Calculated properties

BaZrN2 (P4/nmm) by PBEsol, with HSE06's band energies -> weighted electron mobility μ(m*$_{DOS}$/m$_{e}$)^(3/2) 85 cm² V⁻¹ s⁻¹, μ$_{e}$ ∥ c in a uniaxial crystal 0.0 cm² V⁻¹ s⁻¹
N1 Ti2 Zr1 (Cmmm) by DFT (r2SCAN) -> volume 15 Å3/atom